DFT results

Within LDA, Y4CuIn(010) [P21/m, no. 11] (7.0 Å slab) is found to have a work function of 2.19 eV.
Within PBEsol, a (110) film of CaYS2 (roughly 11 Å in thickness, a {100} face of the cubic parent, outermost calcium substituted with strontium) (remark: doubtful) is found to have a work function of 1.90 eV.
Within HSE06, Ca2Ag6Zn(10-10) [P-3m1, no. 164] (10.1 Å slab) is found to have a work function of 3.21 eV.
NiAuAgIn2(11-20) [P3m1, no. 156] (8.8 Å slab) was studied in optB86b-vdW, where its work function equals 4.56 eV.
SrIr2In2(100) [I4/mmm, no. 139] (9.0 Å slab) was studied in r²SCAN, where its work function equals 3.97 eV.
Within HSE06, a (110) film of La4Sc (about 8 Å thick ({100} on the underlying cubic axes)) is found to have a work function of 2.83 eV.
Fe3Pt(100) [I4/mmm, no. 139] (9.1 Å slab) was studied in r²SCAN, where its work function equals 4.39 eV.
Within r2SCAN+rVV10, a sheet of GeSeTe [Pmm2, no. 25] (1 layer thick) (remark: doubtful) is found to have a work function of 4.52 eV.